Simulation summary

LAK on r2SCAN geometries predicts that a Ga atom (bonded to 4 O at 1.82 to 1.94 Å) in amorphous InGaZnO4 of low density (4.75 g/cm³) (defect-free, quenched sample 8) (remark: such values missed their lab check; a learned potential made the glass) has a ⁷¹Ga quadrupole coupling C_Q (eQV_zz/h) of -24.5 MHz.